DFT results

Formula & Space group & Theory & Atomic volume [Å^3/atom] \\
\hline
MgBeS2 & I-42d & r2SCAN+rVV10 & 18.0 \\